First-principles data

Pd8Sn3Pb (Pm)
functional: WC
remark: doubtful: it includes the strain energy of another functional's geometry
energy of mixing from Pd2Sn and Pd2Pb in the Pnma structure: 6.697 meV/atom